DFT results

[HSE06 + spin-orbit coupling] MoSeS [P-6m2], electrons: thermoelectric power at 900 K and a carrier density of 1e+18 cm⁻³ = -501 μV K⁻¹, thermoelectric power at 900 K and a carrier density of 1e+19 cm⁻³ = -421 μV K⁻¹, thermoelectric power at 900 K and a carrier density of 1e+20 cm⁻³ = -226 μV K⁻¹, thermoelectric power at 900 K and a carrier density of 1e+21 cm⁻³ = -71 μV K⁻¹
[r²SCAN + spin-orbit coupling] BaGa₂(P₂O₇)₂ [#2], p-type carriers (remark: The holes are so heavy that they may hop rather than move in bands, which the calculation assumes): thermoelectric power at 900 K and a carrier density of 1e+18 cm⁻³ = 809 μV K⁻¹, thermoelectric power at 900 K and a carrier density of 1e+19 cm⁻³ = 610 μV K⁻¹, thermoelectric power at 900 K and a carrier density of 1e+20 cm⁻³ = 412 μV K⁻¹, thermoelectric power at 900 K and a carrier density of 1e+21 cm⁻³ = 214 μV K⁻¹
[r²SCAN + spin-orbit coupling] Ga(NH3)F3 [Aem2], electrons: thermoelectric power at 900 K and a carrier density of 1e+18 cm⁻³ = -556 μV K⁻¹, thermoelectric power at 900 K and a carrier density of 1e+19 cm⁻³ = -359 μV K⁻¹, thermoelectric power at 900 K and a carrier density of 1e+20 cm⁻³ = -173 μV K⁻¹
[HSE06 + spin-orbit coupling] LaCuOTe [#129], negative charge carriers (e⁻): thermoelectric power at 900 K and a carrier density of 1e+18 cm⁻³ = -700 μV K⁻¹, thermoelectric power at 900 K and a carrier density of 1e+19 cm⁻³ = -503 μV K⁻¹, thermoelectric power at 900 K and a carrier density of 1e+20 cm⁻³ = -318 μV K⁻¹, thermoelectric power at 900 K and a carrier density of 1e+21 cm⁻³ = -158 μV K⁻¹